First-principles data

| Crystal | Space group | System | Theory | Remark | Result |
|---|---|---|---|---|---|
| Hf-Zr-Co compound Hf3ZrCo2 | Pmc2_1, orthorhombic | substitutional Ni impurity at the Co site (next to 5 Hf and 2 Zr), on 1 of 8 sublattice sites | optB88-vdW | doubtful: it includes the strain energy of another functional's geometry | ΔE_sub 0.02 eV |
| Fe-Co compound FeCo4 | P-3m1, trigonal | substitutional Ru impurity at the Fe site, 25% Ru doping | r2SCAN | - | DOS within ~0.4 eV of EF 0.791 states/eV per atom; spin polarisation in the vicinity of the Fermi level -58.79 %; net spin magnetization integrated over the cell 36.31 μB; highest spin moment of any atom 2.865 μB |
| Ag4Al3 | R3m | - | HSE12s | doubtful | DOS within ~0.4 eV of EF 0.216 states/eV per atom |
| Ta-Nb-Mo-W compound TaNb2Mo2W6 | Cm, monoclinic | - | MACE-MPA-0 (machine-learned potential) | - | formation energy -0.08 eV/atom |
| TiSnS4 (titanium tin sulfide) | Imma, orthorhombic | (110) surface plane, 5.0 Å thick film | revTPSS | doubtful: it includes the strain energy of another functional's geometry | surface energy 0.32 J m⁻² |
| TiHfAsP | P-3m1, trigonal | - | PET-MAD-S 1.6 (machine-learned potential) | - | atomic volume 17.5 Å³/atom |
| Hf-Zr-Ag compound HfZr4Ag | P4/mmm, tetragonal | (110) surface plane, 8.8 Å thick film | HSE06 | - | DOS within ~0.2 eV of EF 1.247 states/eV per atom |
| Hf6FeTe2 (hafnium iron telluride) | P31m, trigonal | substitutional P impurity at the Te site, on 1 of 6 sublattice sites | HSE06 | - | DOS within ~0.4 eV of EF 0.385 states/eV per atom |
| Fe2Ni5 | C2/c | (001) surface, 12.7 Å film | r2SCAN | - | mean nearest-neighbour (NN) spacing 2.407 angstrom; z_max − z_min of the slab's atomic positions 12.05 angstrom; separation of the closest pair of atoms 2.317 angstrom |
| ScAl3Se4Te2 | C2 | - | PBEsol | - | ρ 4.776 g cm⁻³; mean nearest-neighbour (NN) spacing 2.571 angstrom; a 6.448 angstrom; lattice constant b 12.28 angstrom; unit-cell edge length c 6.431 angstrom; conventional-cell β 107.9 ° |
| MnAl (manganese aluminum) | P4/mmm, tetragonal | (101) surface plane, 12.8 Å thick film | WC | - | calculated energy gap 0.00 eV |
| RuIr3 | P63/mmc | (0001) surface, 10.9 Å film | optB88-vdW | - | E_vac − EF 5.33 eV |
| Cs2SnZn2Te4 (cesium tin zinc telluride) | C2/m, monoclinic | (010) surface plane, 9.0 Å thick film | LDA | doubtful: it includes the strain energy of another functional's geometry | surface energy 0.32 J m⁻² |
| Ti2MoAlC2 (titanium molybdenum aluminum carbide) | P6_3mc, hexagonal | neutral Al-on-Ti antisite defect (3-fold site), cell size N_atoms = 48 | r2SCAN+SOC | - | DOS within ~0.4 eV of EF 0.335 states/eV per atom |
| La2Pt4InSi3 (lanthanum platinum indium silicide) | C222, orthorhombic | substitutional Ge impurity at the Si site (4-fold site), on 1 of 9 sublattice sites | PBEsol | - | DOS within ~0.4 eV of EF 0.523 states/eV per atom |
| La-Co-Ga compound La3Co7Ga2 | C2/m, monoclinic | - | PBEsol | - | DOS within ~0.4 eV of EF 1.179 states/eV per atom; spin polarisation in the vicinity of the Fermi level -12.70 %; highest spin moment of any atom 0.694 μB |
| In2Ga3Al3N8 (indium gallium aluminum nitride) | Cm, monoclinic | neutral N vacancy (site 1 of 8), relative to the pure elements, supercell of 32 atoms | r2SCAN+D4 | - | E_f 4.32 eV |
| MnTeMoO6 | P21212 | - | HSE06 | not the ground state | calculated energy gap 2.91 eV |
| Mo3InS3 | P63/m | neutral Mo-on-In antisite, 28-atom cell, from the pure elements | r2SCAN | - | E_f 2.90 eV |
| SnLi8GeO8 | Amm2, orthorhombic | - | MACE-MPA-0 (machine-learned potential) | - | formation energy -2.04 eV/atom |
| Y2MnSnO6 | R3 | Pb substituting for Y (site 2 of 2), 1 in 8 | PBEsol | - | net spin magnetization integrated over the cell 19 μB; highest spin moment of any atom 3.907 μB |
| W-Ru-Al compound WRu2Al | P4/mmm, tetragonal | (110) surface plane, 6.3 Å thick film | r2SCAN | - | E_vac − EF 4.84 eV |
| VMo3S7Te | Pm, monoclinic | substitutional Br impurity at the S site (site 7 of 7), on 1 of 14 sublattice sites | r2SCAN+D3(BJ) | - | DOS within ~0.4 eV of EF 0.224 states/eV per atom |
| CaAuP (calcium gold phosphide) | P6_3/mmc, hexagonal | (11-20) surface plane, 6.3 Å thick film | PBEsol | - | IP 4.26 eV |
| Sb2Te3 (antimony telluride) | P-3m1, trigonal | free-standing 2D crystal, 2 monolayers | SCAN+rVV10 | - | energy of cleavage 0.28 J m⁻² |
| Y-Rh-Zn compound Y6RhZn | C2/m, monoclinic | substitutional Ga impurity at the Zn site, on 1 of 4 sublattice sites | r2SCAN+SOC | - | DOS within ~0.4 eV of EF 1.158 states/eV per atom |
| Ti-Ni-Pd compound Ti2NiPd | Cmmm, orthorhombic | - | optB86b-vdW | - | DOS within ~0.4 eV of EF 1.272 states/eV per atom |
| Ti-V-Fe compound Ti4VFe5 | P4/mmm, tetragonal | - | PET-OMat-S (machine-learned potential) | - | C44 76.98 GPa; Poisson's ratio (Voigt–Reuss–Hill average) 0.300; polycrystalline longitudinal elastic wave velocity vl 6.608 km s⁻¹; transverse elastic wave velocity in the polycrystal 3.531 km s⁻¹; elastic Debye temperature θD 503.5 K |
| Ga7P6Sb | R3m, rhombohedral | neutral Ga-on-P antisite defect (site 2 of 6), relative to the pure elements, supercell of 42 atoms | r2SCAN | - | E_f 2.46 eV |
| SiBiTe3 | - | neutral Si-on-Bi antisite in a sheet, 30-atom cell | MS0 | - | E_vac − EF 4.91 eV |
| Rh-Pd-Cu-In compound RhPdCuIn | F-43m, cubic | - | r2SCAN | - | formation energy -0.35 eV/atom |
| Ca2RuIr3Si4 | P-4m2 | Sr substituting for Ca, 1 in 8 | PBEsol | - | ΔE_sub 0.39 eV |